DFT results

r²SCAN ΔSCF on r²SCAN+rVV10 geometries gives an N atom (in C3HCoNO4; bonded to H, O and Co, and to Si of the surface) of reacted Co(CO)3(NO) (turned into C3HCoNO4 (with H from the slab, on Si)) on Si(100)-2×1 surface saturated with H–Si–Si–OH dimers, all oriented the same way within a row (surface concentration Γ = 0.85 nm⁻²) (remark: its lab check passed, but had no case like this; the surface is metastable, as it has a lower form; other products may be lower; less sure, as electrons probably drifted into a level that the hole pulls down) a BE(N 1s) relative to E_vac of the surface prior to adsorption (single-line experimental calibration) of 404.62 eV. HSE06 on r²SCAN geometries gives a Ga atom (neighbours O at 1.83, 1.83, 1.89 and 1.90 Å; nearest metal Ga at 3.15 Å; 4.43 Å from the defect) at an O vacancy holding one H (charge 0; as H on metal; the missing O was bonded to 2 Ga and 1 Zn; nearest metals Ga at 1.8 Å, Ga at 1.8 Å, Zn at 1.9 Å, Zn at 3.3 Å and Zn at 3.4 Å) in amorphous ternary oxide containing gallium and zinc in a mole ratio of 1 to 5 (remark: a learned potential made the glass; it may ionize in a larger cell; this form is never the stable one in HSE06) a s-orbital spin population in the atom's PAW sphere of 0.002 electrons, an atomic p spin population (PAW sphere) of 0.001 electrons and a nd↑ − nd↓ in the atom's PAW sphere of 0.000 electrons. PBEsol on r²SCAN geometries predicts that a Zr-on-Hf substitution in hafnium carbide (HfC) (space group Fm-3m) (remark: not checked against measurements) has a dissolution energy of Zr with elemental bulk Zr and Hf as reference states of 0.16 eV. harmonic transition-state theory on optB88-vdW//rev-vdW-DF2 predicts that the reaction Ni(tmeda)Cl* + Al(C2H5)3Cl* → Ni(tmeda)(C2H5)Cl* + Al(C2H5)2Cl* on Al-terminated Ni2Al3(10-11) (tmeda: tetramethylethylenediamine) (remark: the same calculation in rev-vdW-DF2 missed its lab check on barriers; the path may rise further; only an estimate, as no saddle converged) has a log10(kf/s⁻¹) at 200 °C, per site at unit coverages of -0.2, a log10(kf/s⁻¹) at 300 °C, per site at unit coverages of 1.8 and a log10(kf/s⁻¹) at 400 °C, per site at unit coverages of 3.3. r²SCAN+rVV10 predicts that aniline adsorbed on bare WC(0001), ending in W (not dissociated, surface concentration 1.14E14 cm-2) (remark: this method missed its lab check) has an adsorption energy E_ads (negative = exothermic) of -3.31 eV. RPBE//r²SCAN+rVV10 gives the ligand transfer F* + WCl6 → Cl* + WFCl5, which hands Cl to a top Li atom (originally bonded to 5 F) on LiF (100) surface (surface unit cell of 1.18 nm²) (remark: r2SCAN+rVV10 missed its lab check on barriers; a higher saddle may lie on the way; a lower path may exist) an intrinsic activation energy (relative to the adsorbed reactant) of 1.50 eV, an energy of the TS referenced to the separated reactants of 1.78 eV, a backward barrier from the adsorbed product state of 1.32 eV and an overall activation barrier including product desorption (maximum energy increase from any state to a subsequent one) of 1.78 eV. r²SCAN on HSE06 geometries predicts that an Al-on-Zr substitution next to an Y-on-Hf substitution in ordered Hf0.5Zr0.5O2 (space group Pc) (polar orthorhombic phase, Hf and Zr in alternate (001) planes, charge -1, spin 1/2, about C1 symmetry, nucleus: Al with 6 O at 1.92 to 2.01 Å, part of the defect, 1.92 Å from the atom with the most spin) (remark: this charge is never the stable one; the isotropic part lacks core polarization) has an isotropic hyperfine parameter a for ²⁷Al of -25.6 MHz and a b(²⁷Al) = (A∥ − A_iso)/2 of 0.88 MHz. r²SCAN ΔSCF on r²SCAN+rVV10 geometries gives a Si atom (bonded to 3 I, and to O of the surface) of intact adsorbed SiI4 on hydroxylated monoclinic HfO2 (-111) facet with 2.3 terminal OH and 2.3 μ-OH groups per nm² (surface concentration Γ = 0.76 nm⁻²) (remark: its lab check passed, but had no case like this; partly dissociated, with a bond stretched by over 18%; at best metastable, as a reacted form is lower) a BE(Si 2p3/2) relative to E_vac of the surface prior to adsorption (single-line experimental calibration) of 107.79 eV. HISS predicts that B on C's site next to a vacancy of C in C (space group Fd-3m) (net spin 0 μB at charge +1 and 1 μB at charge 0) (remark: such values missed their lab check) has a vertical luminescence energy for conduction-band electron capture, initial defect charge +1 of 5.08 eV, a vertical optical transition energy for electron ionization at q = 0 of 5.30 eV, a vertical emission energy for radiative hole capture at charge state 0 of 0.71 eV and an E_opt (vertical), hole photoionization to the valence band from charge +1 of 0.94 eV. detailed balance with unit sticking on RPBE//rev-vdW-DF2 predicts that AlCpI2 adsorbed on Al-terminated NiAl(100) (remark: the same calculation in rev-vdW-DF2 missed its lab check on binding energies; an adsorbate's ring lies on the surface, and has nearly left its metal) has a lg(k_des/s⁻¹) at T = 200 °C of 0.3, a lg(k_des/s⁻¹) at T = 300 °C of 3.7 and a lg(k_des/s⁻¹) at T = 400 °C of 6.0. rev-vdW-DF2 predicts that the band of the O-H stretch of weakly hydrogen-bonded OH bonded to Si (the higher in wavenumber of 2 such; one mode per cell) at the reacting site after the step Hf-O-H* + AlMe3 → Hf-O-AlMe2* + CH4 (earlier: HfCl4 binds at O-H and loses Cl as HCl, then H2O replaces the grafted group's Cl with OH, releasing HCl (three times)) on α-cristobalite SiO2(101) with a single-silanol density of 4.9 nm⁻² (1.6 nm² supercell) (remark: such values missed their lab check in r2SCAN+rVV10; the product may have lower forms) has a harmonic frequency ω of 3626 1/cm. rev-vdW-DF2//r²SCAN+rVV10 predicts that the reaction O-H* + InMe2(dmp) → O-InMe(dmp)* + CH4 (first ligand exchange; dmp = 3-dimethylaminopropyl) on hydroxylated α-Al2O3(0001) with 15.3 bridging OH per nm² (1.37 nm² surface cell) (remark: not checked against measurements; a bond of the adsorbed molecule has already changed) has a pre-reaction adsorption energy (negative = energetically favorable) of -0.93 eV. DFT-r2SCAN predicts that (100) cleavage through a layer of substitutional Mn on Ti sites in titanium nitride (TiN) (space group Fm-3m) (Mn sheet, 2.79 per nm² or 1 per 4 primitive cells of the plane, charge-balanced cell, cut between atomic planes 2.12 Å apart, Ti and N outermost on either side, post-cleavage relaxed surface with Mn) has a partial charge on manganese from Bader analysis of 1.33 e, a shortest Mn-N interatomic distance of 2.17 Å, a height of manganese relative to the outermost substrate atom of 0.09 Å and a μ(Mn) of 4.03 Bohr magnetons. ωB97M-V/C-PCM//B3LYP-D4 predicts that the aqueous cleavage of the Si-Si bond of Si(OSiH3)2(SiH3)-SiH3 (a cluster model of silicon under its native oxide) by F⁻ (3 further explicit waters, etchant at 1 mol/L, associative path) (remark: this method missed its lab check) has a ΔG‡ for Si-O bond formation via TS3 measured from the separated reactants at 25 °C of 49.3 kJ mol⁻¹ and a ΔG(INT3) vs. separated reactants (bond broken, new group on the center, 25 °C) of 46.5 kJ mol⁻¹. r²SCAN on HSE06 geometries predicts that a S-on-C substitution next to a N interstitial in 4H-silicon carbide (4H, charge state 0, S = 1/2, C(h) site, approx. C1 symmetry) (remark: this charge is never the stable one) has a net unpaired spin on all carbon atoms combined of 0.31 electrons, a net unpaired spin on all nitrogen atoms combined of 0.00 electrons, a net unpaired spin on all sulfur atoms combined of 0.02 electrons and a net unpaired spin on all silicon atoms combined of 0.67 electrons. HSE06-D3(BJ)//r²SCAN+rVV10 predicts that the ligand transfer F* + SiBr4 → Br* + SiFBr3, which hands Br to a top Mg atom (originally bonded to 5 F) on MgF2(110) (1.58 nm² cell) (remark: not checked against measurements) has an adsorption energy of the reactant in the initial state, negative when bound of -0.92 eV and a final-state energy before desorption, relative to the separated reactants of -0.75 eV. PBEsol on r²SCAN geometries predicts that Ge diffusing by the vacancy mechanism in niobium nitride (NbN) (space group P-6m2) (replacing niobium, with a niobium-site vacancy as its partner) (remark: not checked against measurements) has a vacancy–solute binding energy, positive for attraction of 0.11 eV. r²SCAN molecular dynamics predicts that the recoil ejection of AlO from the surface of (111)-oriented aluminum with 3.6 × 10¹⁴ oxygen atoms/cm² added to its bare surface (whole AlO group kicked away from the surface along its normal, ligands shared with neighbours included, 6 Al-Al, 1 Al-O and 2 O-Al surface bonds, Al 0.61 Å below the topmost atom, 0.83 nm² slab cell at 0 K) (remark: this method missed its lab check on differences between elements' cohesive energies; the threshold for a recoil of one of its atoms alone could be quite different) has a recoil energy threshold of 12.2 eV and a ratio of threshold recoil energy to frozen-atom removal energy of 1.54. DFT-r2SCAN gives an O-vacancy defect close to the HfO2-on-GaAs(001) interface (GaAs termination: Ga) (4.4 Å into the amorphous HfO2 from interface 2, the lower cation-terminated (001) face of GaAs against HfO2, at a site bonded to 3 Hf) (remark: one site in one model; shallow levels aren't counted; a lower structure may be missing) an equilibrium defect charge state across the full band gap of GaAs of 2 e. LDA on r²SCAN+rVV10 geometries gives a free-standing (111) slab of monoclinic (P21/c) ZrO2 with 6 cation layers (bare, 1 Ti replacing Zr per 49 Å² cell, dopants in the second cation layer of the film) (remark: not checked against measurements) an energy of solution of rutile TiO2 with formation of monoclinic ZrO2 of 0.178 eV per Ti and a doping-induced shift of the dopant-side vacuum level relative to the far-side vacuum level of 0.12 eV. optB88-vdW//rev-vdW-DF2 gives the loss of one O atom from adsorbed O3 to the Ru(10-15) surface, leaving O2* and O*, at an oxygen precoverage of 8.9 atoms per nm² (1.35 nm² surface supercell) (remark: the same calculation in rev-vdW-DF2 missed its lab check on clean surfaces' barriers; the layer rearranges into a higher form than its reference, and a lower one may exist; the search may have missed a lower arrangement of the layer; the barrier may be far too high, as the top wasn't joined to the reactant; no saddle, as the path falls straight to the products) a proposed-path peak energy vs. separately adsorbed products of 2.62 eV. DFT-r2SCAN predicts that an O atom (bonded to 1 Ga and 3 Zn; 2.79 Å from the defect) at interstitial H (charge -1; as H on metal; nearest metals Zn at 1.6 Å, Zn at 1.8 Å, Zn at 2.6 Å, Ga at 2.9 Å and Ga at 3.4 Å) in a-In–Ga–Zn–O with cation ratio In:Ga:Zn = 1:3:6 (remark: such values missed their lab check; a learned potential made the glass; usually not the lowest form at this charge; includes a lasting rearrangement of the glass) has a C_Q(¹⁷O) of 3.81 MHz and an electric-field-gradient (EFG) asymmetry η of 0.26. DFT-HSE06 gives a P-on-O substitution in rhombohedral yttrium oxyfluoride (space group R-3m) (remark: an unsure finite-size correction; the host's gap may be too narrow; not checked against measurements) an ε(7+/5+) − Ev of 2.65 eV and an Ec − ε(7+/5+) of 3.99 eV. DFT-r2SCAN predicts that (001) cleavage through a layer of substitutional Mn on Mo sites in molybdenum disilicide (MoSi2) (space group I4/mmm) (C11b structure, 2.44 Mn per nm² or 1 per 4 primitive cells of the plane, charge-neutral cell, cleaved between atomic planes 1.33 Å apart, Si-terminated on both sides) has a rigid decohesion energy at an opening of 0.25 Å of 0.393 J/m², a rigid decohesion energy at an opening of 0.45 Å of 1.015 J/m², a rigid decohesion energy at an opening of 0.55 Å of 1.356 J/m², a rigid decohesion energy at an opening of 0.65 Å of 1.696 J/m², a rigid decohesion energy at an opening of 0.9 Å of 2.498 J/m² and a rigid decohesion energy at an opening of 1.4 Å of 3.694 J/m².